DFT results

## Th4GeAsSe2 (P2/m, No. 10)
r2SCAN+rVV10 results
formation energy: -1.6 eV/atom

## La3Ru2Zn9 (Immm)
DFT (r2SCAN) results
mean net atomic charge of La from Bader analysis: 1.32 e
mean net atomic charge of Ru from Bader analysis: -0.78 e
mean net atomic charge of Zn from Bader analysis: -0.27 e

## K2CrH2F8 (P21/c)
r2SCAN+U results
electron DOS effective mass: 18 m_0
N_c at 300 K: 2e+21 cm^-3
energy offset of the next same-spin conduction band: 0.00 eV
energy distance to the bottom of the conduction band of opposite spin: 1.46 eV
density of states effective mass of holes: 13 m_0
VB effective density of states at 300 K: 1.2e+21 cm^-3

## LiAuSe (Fddd)
DFT (r2SCAN) results
energy spacing of the two uppermost valence bands: 0.00 eV